Calculated properties

cubic Hf3GaN4 (Pm-3m), (110)-oriented surface
functional: r2SCAN+rVV10
electron work function: 2.61 eV

trigonal Nb10Ge7 (P-31m), (2-1-12)-oriented surface
functional: r²SCAN
electron work function: 4.19 eV

orthorhombic RhMg2Gd (Cmcm), (130)-oriented surface
functional: r²SCAN
electron work function: 3.42 eV

LaNi2In2 (I4/mmm), (213) surface, no spin
functional: r2SCAN+rVV10
electron work function: 3.71 eV

MnAl3 (I4/mmm), (110) surface
functional: r²SCAN
electron work function: 4.35 eV

tetragonal tricobalt phosphide (Co3P) (I-4), (110)-oriented surface
functional: r²SCAN
electron work function: 4.39 eV

tetragonal AgLaSb2 (P4/nmm), (101)-oriented surface
functional: r²SCAN
electron work function: 4.45 eV

Pb (Fm-3m), (331) surface
functional: r2SCAN+rVV10
electron work function: 3.86 eV
experiment: Pb (A1 (fcc), Fm-3m): work function = 4.02 eV (thermionic emission)

orthorhombic BiBa4S2 (Cmcm), (001)-oriented surface
functional: LDA
electron work function: 2.81 eV

tetragonal In3Zr (I4/mmm), (112)-oriented surface
functional: r²SCAN
electron work function: 4.08 eV

orthorhombic Sn2Pd5 (Ibam), (130)-oriented surface
functional: r²SCAN
electron work function: 4.67 eV

antiperovskite Sc3InN (Pm-3m), (111) surface
functional: r2SCAN+rVV10
electron work function: 4.30 eV

ThMn2Si2 (I4/mmm), (112) surface
functional: r²SCAN
electron work function: 4.06 eV

tetragonal TiHf4N4 (I4/m), (001)-oriented surface
functional: r²SCAN
electron work function: 2.82 eV

Ti3Zn2N (P4132), (310) surface
functional: r2SCAN+rVV10
electron work function: 4.05 eV

SnTe5 (P2/m), (010) surface
functional: r2SCAN+rVV10
electron work function: 4.56 eV

tetragonal AuAg2Mg (I4/mmm), (114)-oriented surface
functional: r²SCAN
electron work function: 4.17 eV

orthorhombic Sn5Rh3La2 (Ibam), (011)-oriented surface
functional: r2SCAN+rVV10
electron work function: 3.92 eV

orthorhombic NbSi (Cmcm), (112)-oriented surface
functional: r2SCAN+rVV10
electron work function: 4.20 eV

LaGdAl4 (F-43m), (100) surface
functional: r²SCAN
electron work function: 3.18 eV

TiTa5C6 (C2/m), (10-1) surface
functional: r²SCAN
electron work function: 3.53 eV

tetragonal AgPd2Mg (I4/mmm), (101)-oriented surface
functional: PBEsol
electron work function: 4.55 eV

orthorhombic GaPtZr (Pnma), (210)-oriented surface
functional: r²SCAN
electron work function: 4.05 eV

hcp Sc (P63/mmc), (0001) surface
functional: r2SCAN+rVV10
electron work function: 3.83 eV
experiment: Sc (hcp, P63/mmc): work function = 3.5 eV